Simulation summary

crystal	symmetry	system	functional	remark	result	experimental value
TaWCo	P3m1	-	DFT-PBE	-	formation energy per atom 0.28 eV/atom	-
MnSe	Fm-3m	-	DFT-PBE	not the ground state	Debye temperature Θ<sub>D</sub> from the average sound velocity 297.4 K	Debye temperature = 360 K (cubic)
BiSbSe<sub>3</sub>	-	two-dimensional structure	DFT (LDA)	doubtful	ionization potential 5.73 eV	-
SnO	-	sheet, +1% uniaxial strain along a shortest lattice vector	DFT-PBEsol	-	ionization potential 5.51 eV	-
Mg<sub>2</sub>YTaO<sub>6</sub>	P4/mmm	-	SevenNet-l3i5 (machine-learned potential)	without LO-TO splitting	maximum zone-center phonon frequency (no LO-TO splitting) 804 1/cm	-
LaTaO2Te2	R-3m	-	SevenNet-l3i5 (machine-learned potential)	-	G<sub>VRH</sub> 28.90 GPa; isotropic Young's modulus in the Voigt–Reuss–Hill (VRH) scheme 79.80 GPa; second-order elastic constant C<sub>11</sub> 148.0 GPa; second-order elastic constant C<sub>12</sub> 88.93 GPa; second-order elastic constant C<sub>13</sub> 88.59 GPa; second-order elastic constant C<sub>33</sub> 178.2 GPa	-
Ni<sub>6</sub>Si<sub>2</sub>Ge	P-6	under an applied pressure of 15 GPa	DFT-PBE	-	average volume per atom 10.7 Å³ per atom	-
SiIn	I-4m2	-	CHGNet 0.3.0 (machine-learned potential)	-	average volume per atom 21.5 Å³ per atom	-